Computed values

With ωB97X-D3(BJ), we obtain for gaseous SnCl3(OCH2CF3) (name: trichloro(2,2,2-trifluoroethoxo)tin) a widest Cl–Sn–O angle of 113 degrees.